| crystal | functional | remark | ΔEr (each adsorbed species calculated separately) [eV] |
|---|---|---|---|
| scission of CHC* into C2* and H* on the (011) face of PtSi terminated by Si (axes b < a < c) | RPBE//rev-vdW-DF2 | not checked against measurements | 1.04 |